According to Boltzmann equation in r2SCAN, AgPN2 [I-42d, no. 122] has a fractional contribution of intermode tunnelling to κ_ph at T = 300 K from the phonon Boltzmann equation in r2SCAN of 2.36 %, a lattice thermal conductivity anisotropy ratio κ_max/κ_min at 300 K (BTE, r2SCAN) of 1.03, a lattice thermal conductivity along the least conductive direction at 300 K (r2SCAN) of 14.7 W/m·K, a mean relative phonon linewidth at 300 K (BTE, r2SCAN) of 1.55 % and an isotropic average of the lattice thermal conductivity tensor at 300 K (Boltzmann transport, r2SCAN meta-GGA) of 14.91 W/m·K.
At the Boltzmann equation in r2SCAN+rVV10 level, In2CaP2 [P63/mmc, no. 194] shows a fractional contribution of intermode tunnelling to κ_ph at T = 300 K from the phonon Boltzmann equation in r2SCAN of 1.70 %, a lattice thermal conductivity anisotropy ratio κ_max/κ_min at 300 K (BTE, r2SCAN) of 1.15, a smallest principal value of the lattice thermal conductivity tensor at 300 K from the Boltzmann transport equation with r²SCAN of 5.99 W/m·K, a mean relative phonon linewidth at 300 K (BTE, r2SCAN) of 1.47 % and an isotropic average of the lattice thermal conductivity tensor at 300 K (Boltzmann transport, r2SCAN meta-GGA) of 6.60 W/m·K.